Calculated properties

With HSE06, we obtain for Ni(Si) in zinc-blende Si0.5Ge0.5 (an ordered alloy, charge -1, spin 1/2, about Cs symmetry, nucleus: Si with 4 Ge at 2.39 to 2.41 Å, 3.94 Å from the atom with the most spin, mean of 2 alike) (remark: not the lowest state that a search found; not HSE06's ground state; the isotropic part lacks core polarization) a ²⁹Si isotropic hf coupling (A_xx + A_yy + A_zz)/3 of -27.7 MHz and a b(²⁹Si) (A∥ = a + 2b) of -3.03 MHz.

Calculations on Tc on Si's site in 4H-SiC (P63mc) (4H polytype, charge +1, spin 1, on the quasi-cubic site of Si, about C3v symmetry, nucleus: Si with 4 C at 1.88 to 1.90 Å, 3.15 Å from the atom with the most spin, mean of 9 alike) with DD-PBE0 on HSE06 geometries (remark: the isotropic part lacks core polarization) yield a ²⁹Si isotropic hf coupling (A_xx + A_yy + A_zz)/3 of -19.9 MHz and a b(²⁹Si) (A∥ = a + 2b) of -2.04 MHz.

With PBEsol on HSE06 geometries, we obtain for Pd(Si) in beta-silicon nitride (P63/m) (charge -2, spin 1, about Cs symmetry, nucleus: Si with 4 N at 1.64 to 1.77 Å, 2.95 Å from the atom with the most spin, mean of 2 alike) (remark: the isotropic part lacks core polarization) a ²⁹Si isotropic hf coupling (A_xx + A_yy + A_zz)/3 of -3.24 MHz and a b(²⁹Si) (A∥ = a + 2b) of -0.59 MHz.

Calculations on the Au(Si)–S(Si) complex in silicon (Si) (charge 0, spin 1/2, about Cs symmetry, nucleus: Si with 3 Si at 2.32 to 2.36 Å and 1 Au at 2.38 Å, 2.38 Å from the atom with the most spin, mean of 2 alike) with r²SCAN on HSE06 geometries (remark: the isotropic part lacks core polarization) yield a ²⁹Si isotropic hf coupling (A_xx + A_yy + A_zz)/3 of -111 MHz and a b(²⁹Si) (A∥ = a + 2b) of -20.9 MHz.

Calculations on the Mg(Si)–Sn(Si) complex in low quartz (silica) (charge -1, spin 1/2, about C1 symmetry, nucleus: Si with 4 O at 1.60 to 1.62 Å, 4.62 Å from the atom with the most spin) with HSE06 (remark: HSE06, which gave the structure, may spread the hole too far; the isotropic part lacks core polarization) yield a ²⁹Si isotropic hf coupling (A_xx + A_yy + A_zz)/3 of 0.94 MHz and a b(²⁹Si) (A∥ = a + 2b) of -0.08 MHz.